First-principles data

PBEsol run on CuGaSSe [P3m1], (11-20) surface, 7.7 Å film finished: average nearest-neighbor distance ⟨dNN⟩ = 2.320 Å, distance between the top and bottom atomic planes of the slab = 6.878 Å, closest atom–atom distance = 2.290 Å
PBE run on trigonal Cd2SeTe [P3m1, #156], (11-20) slab, 6.7 Å thin film finished: CBM depth below vacuum = 3.7 eV
PBE run on GaAl5PAs5 [Pm] finished: formation energy per atom = -0.5 eV atom⁻¹
PBE run on W2SSe3 [P3m1], neutral S-on-W antisite (next to 3 S and 3 Se), 24-atom cell, from the pure elements (remark: doubtful: it includes the strain energy of another functional's geometry) finished: ΔEf = 5.9 eV
SevenNet-l3i5 (machine-learned potential) run on triclinic AlGa3TeSeS2 [P1, #1] finished: VRH shear modulus G = 12.15 GPa, polycrystalline Young's modulus (Hill) = 31.93 GPa, max. Γ phonon freq. (computed cell) = 379.2 1/cm, mixing energy relative to Al4TeSeS2 and Ga4TeSeS2 in the Pm structure = -12.06 meV per atom, νH = 0.314, polycrystalline longitudinal sound velocity = 3.384 km/s
r2SCAN run on rock-salt YN [Fm-3m] finished: cell length a = 4.896 Å [lab value: a = 4.877 Å (NaCl type, 296 K)]
r2SCAN run on TaB2, (11-20) film, about 9 Å thick finished: workfunction = 4.7 eV
HSE06 run on monoclinic SnGeSb4Se8 [C2/m, #12], sheet, layer count 2 finished: IP = 5.4 eV
PBEsol run on monoclinic K4Na2Al2AsP3 [Cm, #8] finished: me* = 0.19 mₑ
B3LYP run on wulfenite (PbMoO4) finished: calculated minimum direct band gap = 4.327 eV
PBEsol run on Sn2Ge2TeSe7, sheet (remark: doubtful) finished: workfunction = 5.5 eV
LAK run on orthorhombic Ti2NbVO8 [Immm, #71] (remark: doubtful: it includes the strain energy of another functional's geometry) finished: formation energy per atom = -3.1 eV atom⁻¹
PBEsol run on monoclinic HfTi5N6 [C2/m, #12], (100) slab, 9.0 Å thin film finished: D(E) averaged from about 0.2 eV below to about 0.2 eV above EF = 0.368 states/eV per atom
PBE+D3(BJ) run on rhombohedral Pt3Se5S [R3, #146], sheet, layer count 3 finished: average nearest-neighbor distance ⟨dNN⟩ = 2.474 Å, distance between the outermost atomic planes = 12.43 Å, average interlayer spacing = 4.892 Å
PBEsol run on wurtzite InSb [P63mc, #186], (11-20) slab, 6.9 Å thin film finished: average nearest-neighbor distance ⟨dNN⟩ = 2.813 Å, distance between the top and bottom atomic planes of the slab = 5.120 Å, closest atom–atom distance = 2.796 Å
HSE06@PBE run on CdZnSeTe [R3m], (11-20) surface, 6.5 Å film finished: calculated minimum direct band gap = 2.310 eV
PBEsol run on PdNiSi2 [Pmn21], (100) surface, 8.5 Å film finished: workfunction = 4.8 eV
RPBE+D3 run on Al3Ag [Pm-3m] finished: calculated VBM–CBM gap = 0.0 eV
PBEsol run on C54 TiGe2 [Fddd], Zn substituting for Ge, 1 in 24 finished: D(E) averaged from about 0.4 eV below to about 0.4 eV above EF = 0.418 states/eV per atom
SCAN run on trigonal NbMo2S3Se3 [P3m1, #156] finished: D(E) averaged from about 0.4 eV below to about 0.4 eV above EF = 0.246 states/eV per atom
PBEsol run on rhombohedral GaAlO3 [R3c, #161] finished: formation energy per atom = -2.5 eV atom⁻¹
MACE-MPA-0 (machine-learned potential) run on monoclinic Ga5N2As3 [C2, #5] finished: V/N = 18 A^3/atom
PBE+D3(BJ) run on rhombohedral WS2, sheet, 1-layer finished: cleaving energy = 0.6 J/m^2
PBEsol run on monoclinic Sn2Sb2SeTe4 [Cm, #8], (010) slab, 9.1 Å thin film finished: average nearest-neighbor distance ⟨dNN⟩ = 2.861 Å, distance between the top and bottom atomic planes of the slab = 6.624 Å, closest atom–atom distance = 2.673 Å
PBE run on monoclinic TiSiN2O [Cm, #8] finished: calculated width of the largest electronic gap close to EF = 2.067 eV, calculated energy gap between occupied and unoccupied states = 2.067 eV
MACE-MPA-0 (machine-learned potential) run on beta-Ge3N4 [P63/m], (0001) surface, 6.2 Å film finished: surface formation energy = 1.7 J/m^2
LDA run on orthorhombic HfSnO4 [Pmma, #51], N replacing O (next to 1 Hf and 1 Sn), N doping level: 6.25% finished: total spin magnetic moment of the cell = 1 μB, largest single-site spin moment (m_max) = 0.309 μB
HSE06 run on orthorhombic GeSi3 [Cmcm, #63], (001) slab, H-terminated 7.8 Å slab finished: IP = 5.1 eV
LDA run on t-HfO2, neutral Hf vacancy, 24-atom supercell finished: calculated width of the largest electronic gap close to EF = 3.567 eV, calculated energy gap between occupied and unoccupied states = 0.000 eV [lab value: undoped HfO2 (phase not stated): band gap 5.5 eV (bulk)]
LDA run on rock-salt TiC [Fm-3m], (001) surface, 12.9 Å film finished: D(E) averaged from about 0.2 eV below to about 0.2 eV above EF = 0.143 states/eV per atom
rev-vdW-DF2 run on rhombohedral GeSb2Se2Te2 [R3m, #160], neutral interstitial F, 28-atom simulation cell, with respect to the elemental phases finished: ΔEf = -2.2 eV
PBE run on trigonal Zn2SSe [P3m1, #156], neutral Zn vacancy (site 6 of 6), 36-atom supercell (remark: doubtful: the moment doesn't fit the electron count, so bands are partly filled on this k-mesh) finished: total spin magnetic moment of the cell = 0.690 μB, largest single-site spin moment (m_max) = 0.058 μB